[r2SCAN with half a core hole] amorphous In2O3, O atom (of a hydroxyl; neighbours In at 2.27 Å (which has 6 O), In at 2.33 Å (6 O); H at 0.978 Å; 0.98 Å from the defect) at interstitial H (charge +1; as a hydroxyl; nearest metals In at 2.6 Å, In at 2.8 Å, In at 2.9 Å, In at 3.2 Å and In at 3.3 Å), 1 eV broadening, energy scale calibrated to ZnO's measured peak (remark: such values missed their lab check; a learned potential made the glass): onset of the O K-edge absorption (where the cross-section reaches 0.25 Mb) = 532.91 eV, centroid of the O K-edge absorption (over 528 to 548 eV) = 539.02 eV, peak energy of the O K-edge absorption (1st of 2 peaks) = 536.4 eV, peak energy of the O K-edge absorption (2nd of 2 peaks) = 539.2 eV
[RPBE//r2SCAN+rVV10] a-Al2O3 with 7.2 F atoms/nm², etch step *AlF2 + *O + HF(g) + H2O(g) → *AlF2-F + *O-H + H2O(g) (HF splitting its H-F bond over AlF2 and O, with H2O as the proton's relay), Al site with initial bonds d(Al–F) = 1.65 and 1.72 Å, d(Al–O) = 1.79 and 1.82 Å, A_cell = 1.11 nm² (remark: not checked against measurements; a better way to the gas may need less; a higher saddle may lie on the way; one patch of a glass that a learned potential made; one site of one small amorphous model; other bonds change too; the barrier may be largely the molecule's release from another site; the saddle covers only a later part of the step; the surface is metastable, as it has a lower form): overall barrier (largest rise from any state to a later one, desorption included) = 1.02 eV
[transition-state theory on r2SCAN+rVV10] clean W(110), tetrakis(dimethylamido)molybdenum adsorbed on a full inhibitor layer of bis(dimethylamino)dimethylsilane (bound by SiMe2(NMe2)2 → SiC4H12N* + C2H6N*; 1.3 per nm²), less one molecule per cell,, A = 1.48 nm² per cell (remark: not checked against measurements; the inhibitors move aside, over an unknown barrier; with estimated vibrations): Arrhenius activation energy of molecular desorption (250 °C) = 3.28 eV, log10 of the prefactor of molecular desorption in s⁻¹ (250 °C) = 23.1, log10 of the rate constant of molecular desorption in s⁻¹ (150 °C) = -16.0, log10 of the rate constant of molecular desorption in s⁻¹ (250 °C) = -8.5, log10 of the rate constant of molecular desorption in s⁻¹ (350 °C) = -3.4
[DD-RSH-CAM] 2H-WS2, W-site B (B_W) (remark: this method missed its lab check on levels): zero phonon line (electron capture at charge 0) = 1.23 eV, relaxation energy (electron capture at charge 0) = 0.05 eV, emission peak if radiative (electron capture at charge 0) = 1.18 eV, emission width at 300 K (electron capture at charge 0) = 0.12 eV